Calculations on pseudomorphic Pt on bare TiC(100) (1 monolayer) with r²SCAN+rVV10 yield a work function of 4.30 eV, a shortest distance from the first layer to substrate C of 1.96 Å, a Bader charge per atom of the first layer of -0.33 e, a magnitude of the top layer's Hirshfeld spin moment per atom of 0.00 μB and a top layer's d-band centre relative to the Fermi level of -2.60 eV.
Calculations on coherently strained Pt on Ti(0001) (1 atomic layer) with r²SCAN+rVV10 (remark: the slab's magnetism may be an artefact) yield a work function of 4.31 eV, a shortest distance from the first layer to substrate Ti of 2.61 Å, a magnitude of the top layer's Hirshfeld spin moment per atom of 0.00 μB and a top layer's d-band centre relative to the Fermi level of -2.89 eV.
Calculations on coherently strained Rh on Zr(0001) (3 ML) with r²SCAN+rVV10 (remark: the slab's magnetism may be an artefact) yield a work function of 4.44 eV, a shortest distance from the first layer to substrate Zr of 2.60 Å, a magnitude of the top layer's Hirshfeld spin moment per atom of 1.49 μB and a top layer's d-band centre relative to the Fermi level of -1.67 eV.
Calculations on an adlayer of CoCp on Co(0001) (1.33 nm² of surface per periodic cell) with rev-vdW-DF2 yield a work function (0.8 per nm²) of 4.64 eV, a mean Bader charge per adsorbate (0.8 per nm²) of 0.12 e, a work function (1.5 per nm²) of 4.44 eV, a mean Bader charge per adsorbate (1.5 per nm²) of 0.04 e, a work function (2.3 per nm²) of 4.32 eV and a mean Bader charge per adsorbate (2.3 per nm²) of 0.01 e.